Computed values

DFT-HSE06 gives ZrSr7N6 (Pbcn, #60) a calculated E_g of 1.95 eV.

DFT-r2SCAN predicts that Ga3InBa (I4mm, #107) has an unscreened intraband plasma energy of 4.94 eV, a lowest unscreened intraband plasma energy over electric-field directions of 3.62 eV, a lowest-energy plasmon of 11.43 eV, a localized surface plasmon resonance quality factor −ε_1/ε_2 at 633 nm of 0.09, a solar-weighted absorptance of an optically thick sample of 38 % and a luminous transmittance T_lum for a 10 nm thin film of 19 %.

DFT-r2SCAN predicts that GaAgPdSc (F-43m, #216) has a d_NN(Pd–Ga) of 2.79 Å, a d_NN(Sc–Ag) of 2.79 Å and a d_NN(Sc–Pd) of 2.79 Å.

DFT-r2SCAN predicts that BiReO4 (Cmcm) has a magnitude of C_Q(Re) of 245 MHz and a highest Re NQR frequency of 73.4 MHz.